With r2SCAN, we obtain for neutral He in an interstitial position in lutetium pyrosilicate (Lu2Si2O7) in P2_1/c (44-atom cell, chemical potentials of the pure elements) a defect formation energy of 0.8 eV.